DFT results

## cubic Li3Ga (space group Fm-3m, #225)
LDA results
electronic density of states near the Fermi level (within about 0.2 eV): 0.376 states/eV per atom
avg. Fermi velocity vF: 8.324 10⁵ m/s
G_VRH: 20.15 GPa
E_VRH: 49.95 GPa
elastic stiffness constant C11: 42.83 GPa
elastic stiffness constant C12: 26.45 GPa

## B11 TiAg (space group P4/nmm), +2.25% uniaxial strain along [001], other dimensions held
PBEsol results
electronic density of states near the Fermi level (within about 0.2 eV): 0.547 states/eV per atom
avg. Fermi velocity vF: 3.284 10⁵ m/s
E_strain: 3.986 meV atom⁻¹
uniaxial tensile stress (negative in compression): 3.413 GPa

## monoclinic VMnAg5 (space group Cm, #8), [010], [001] shear strain component = +1.12%
PBE results
remark: not the ground state
electronic density of states near the Fermi level (within about 0.2 eV): 0.752 states/eV per atom
spin polarization around the Fermi energy: 48.59 %
maximum local spin moment: 4.117 μ_B

## tetragonal PtAu (space group P4/mmm, #123)
LDA results
electronic density of states near the Fermi level (within about 0.2 eV): 0.798 states/eV per atom